Simulation summary

## a free-standing (-101) film of 8 cation layers cut from monoclinic (P21/c) ZrO2, with 2 × (O replaced by 2 F) on each face per 35 Å² cell
r2SCAN on r2SCAN+rVV10 geometries results
remark: not checked against measurements
surface energy (mean of both faces, relative to the crystal and free HF and H2O at 0 K): -0.6 J/m²
energy relative to the bulk monoclinic (P21/c) phase and free HF and H2O at 0 K: -156.7 meV per cation
energy change from the bare film (per O replaced by 2 F, taking up HF and giving off H2O, negative if favorable): -2.245 eV
magnitude of the difference between its faces' vacuum levels: 0.00 eV

## unsupported (100) nanosheet comprising 5 cationic layers of m-HfO2 (P21/c), clean slab
PBEsol on r2SCAN+rVV10 geometries results
remark: not checked against measurements
surface energy (mean of both faces): 2.0 J/m²
energy relative to the bulk monoclinic (P21/c) phase: 692.2 meV per cation
magnitude of the difference between its faces' vacuum levels: 0.21 eV

## unsupported 8-cation-layer Hf0.5Zr0.5O2 (210) slab cleaved from the antipolar Pbca phase, bare slab with cations ordered in alternating Hf and Zr planes, Miller indices for a 10.0 × 5.2 × 5.1 Å cell
LDA on r2SCAN+rVV10 geometries results
remark: not checked against measurements
surface energy (mean of both faces): 1.8 J/m²
energy relative to the bulk monoclinic (P21/c) phase: 536.5 meV per cation
energy of the crystal that it was cut from relative to the bulk monoclinic (P21/c) phase: 27.2 meV per cation
magnitude of the difference between its faces' vacuum levels: 0.09 eV